Computed values

## CaLa2HfAs4 (P2/m, #10)
r²SCAN+rVV10 results
absorption of a small sphere in water (400 to 700 nm): 12 μm²/μm³
absorption of a small sphere in water (700 to 1350 nm): 4.9 μm²/μm³

## TiP4O12 (C2/c)
r2SCAN meta-GGA results
shear modulus: 33.8 GPa
Young's modulus: 73.0 GPa
Poisson ratio: 0.08
density: 2.82 g/cm³
hydrostatic bulk modulus: 26.3 GPa
universal anisotropy index: 2.1

## C9H12ClN (P-1, #2)
HSE06 hybrid DFT results
computed least direct gap: 3.95 eV
computed band gap with spin-orbit coupling: 3.90 eV

## In2Se (C2/m, #12)
r²SCAN+rVV10 results
resistivity times mean free path along worst axis: 32.1 ×10⁻¹⁶ Ω m²

## SrSO3 (P21/m, #11)
r2SCAN meta-GGA results
mean Bader basin volume (Sr): 16.6 Å³
mean Bader basin volume (S): 10.1 Å³
mean Bader basin volume (O): 14.7 Å³

## Mn2FeF8 (I-42m, #121)
r²SCAN+U results
wavelength (dip in reflectance): 630 nm
reflectance (dip in reflectance): 3 %

## SrPt3Zn2 (P6/mmm)
r2SCAN meta-GGA results
interband ε2 (0.5 eV): 38
interband ε2 (0.75 eV): 16
interband ε2 (1 eV): 23
interband ε2 (1.25 eV): 23
interband ε2 (1.5 eV): 16
interband ε2 (2 eV): 19

## TiCrC (P-62m)
r2SCAN meta-GGA results
electrons per atom (filled shells, Ti 3d): 2.9
band centre from the Fermi level (filled shells, Ti 3d): -2.61 eV
electrons per atom (filled shells, Cr 3d): 5.1
band centre from the Fermi level (filled shells, Cr 3d): -2.50 eV
electrons per atom (filled shells, C 2p): 3.4
band centre from the Fermi level (filled shells, C 2p): -4.31 eV

## TaCoB2 (Pnma, #62)
r2SCAN meta-GGA results
unscreened plasma energy of free electrons: 2.07 eV
least unscreened plasma energy over polarisations: 1.90 eV
lowest plasmon: 23.85 eV
sunlight absorbed by an opaque piece: 43 %
daylight through a 10 nm film: 27 %
width of hyperbolic range: 0.00 eV

## ZnNpF6·3H2O (C2/c, #15)
r2SCAN meta-GGA results
electron density of states mass: 21 m_e
effective density of conduction states at 300 K: 2.4e+21 per cm³
distance to the next conduction band of its spin: 0.04 eV
hole density of states mass: 27 m_e
effective density of valence states at 300 K: 3.5e+21 per cm³
distance to the next valence band of its spin: 0.23 eV

## Cu3(AsO4)2 (P-1, #2)
r2SCAN meta-GGA results
largest spin moment within a sphere: 0.69 μB

## CaSb2F12 (C2, #5)
r²SCAN + SOC results
r2SCAN gap with the coupling: 5.76 eV

## Y6MgNi2 (Immm, #71)
r2SCAN meta-GGA results
mean Bader basin volume (Y): 23.4 Å³
mean Bader basin volume (Mg): 35.2 Å³
mean Bader basin volume (Ni): 28.9 Å³

## KMgCl3 (Pnma)
r2SCAN meta-GGA results
electrons per atom (filled shells, K 3p): 6.0
band centre from the valence band top (filled shells, K 3p): -11.13 eV
electrons per atom (filled shells, Cl 3p): 5.8
band centre from the valence band top (filled shells, Cl 3p): -1.24 eV

## SrSn2 (P63mc)
r2SCAN meta-GGA results
resistivity times mean free path along worst axis: 254 ×10⁻¹⁶ Ω m²

## SrIr6Ge3Si (P-6m2, #187)
r2SCAN meta-GGA results
interband ε2 (0.5 eV): 47
interband ε2 (0.75 eV): 29
interband ε2 (1 eV): 26
interband ε2 (1.25 eV): 31
interband ε2 (1.5 eV): 22
interband ε2 (2 eV): 21

## Ca4InGe3 (Pmm2)
r2SCAN meta-GGA results
resistivity times mean free path along worst axis: 412 ×10⁻¹⁶ Ω m²

## Lu5Ga3O (I4/mcm)
r2SCAN meta-GGA results
absorption of a small sphere in water (400 to 700 nm): 24 μm²/μm³
absorption of a small sphere in water (700 to 1350 nm): 3.5 μm²/μm³

## TbDyCu2O4 (P-3m1, #164)
HSE06 hybrid DFT results
remark: 4f levels left out
computed least direct gap: 4.02 eV

## AgZr6N4 (Cmcm, #63)
r2SCAN meta-GGA results
mean Bader basin volume (Ag): 26.2 Å³
mean Bader basin volume (Zr): 13.7 Å³
mean Bader basin volume (N): 13.0 Å³

## Na3LiH4 (Cmmm)
r2SCAN meta-GGA results
nearest neighbours (Li–H): 2.22 Å
nearest neighbours (Na–H): 2.31 Å

## La2Cu2Si (Cmmm)
r2SCAN meta-GGA results
colour CIELAB (L*): 78
colour CIELAB (a*): -3
colour CIELAB (b*): -1
colour CIELAB (C*): 4

## C16H16CuN2O10 (P-1, #2)
r²SCAN+rVV10 results
other spins edge below the valence band top: 0.35 eV
other spins edge above the conduction band bottom: 0.00 eV

## Ca3Al11 (Immm, #71)
r2SCAN meta-GGA results
electrons per atom (filled shells, Al 3p): 2.4
band centre from the Fermi level (filled shells, Al 3p): -3.29 eV

## Li5SbO5 (C2/m, #12), 121Sb Mössbauer spectrum
r2SCAN meta-GGA results
isomer shift against InSb (Sb): 8.34 mm/s
quadrupole coupling (Sb): -7.14 mm/s
field gradient Vzz (Sb): 16.3 ×10²¹ V/m²
field gradient's asymmetry (Sb): 0.10

## Cr2MnRu (Pmmm, #47), 99Ru Mössbauer spectrum
r2SCAN meta-GGA results
isomer shift against Ru metal (Ru): -0.05 mm/s
quadrupole coupling (Ru): -0.14 mm/s
field gradient Vzz (Ru): -1.80 ×10²¹ V/m²
field gradient's asymmetry (Ru): 0.72

## ordered ZnTe0.25Se0.5S0.25 (I-42m, #121)
r2SCAN meta-GGA results
electron effective mass: 0.15 electron masses

## Ba3Cu2Cd2Sb4 (P-3m1, #164)
r²SCAN+rVV10 results
mean Bader basin volume (Ba): 28.2 Å³
mean Bader basin volume (Cu): 21.1 Å³
mean Bader basin volume (Cd): 24.1 Å³
mean Bader basin volume (Sb): 39.2 Å³

## C8H14NO7V (P-1, #2)
r²SCAN+rVV10 results
field gradient Vzz (N): 0.30 ×10²¹ V/m²
field gradient's asymmetry (N): 0.63
quadrupole coupling size (N): 0.148 MHz
highest NQR line (N): 0.135 MHz
field gradient Vzz (V): -5.18 ×10²¹ V/m²
field gradient's asymmetry (V): 0.50

## Ba2HgBi2 (Cmc21, #36)
r²SCAN+rVV10 results
states at the Fermi level: 0.006 per eV per atom

## Ba4P2O (I4mm, #107)
r²SCAN+rVV10 results
mean Bader basin volume (Ba): 28.4 Å³
mean Bader basin volume (P): 45.1 Å³
mean Bader basin volume (O): 15.3 Å³

## SrMn4S8 (R-3m, #166)
r2SCAN meta-GGA results
bulk modulus: 39 GPa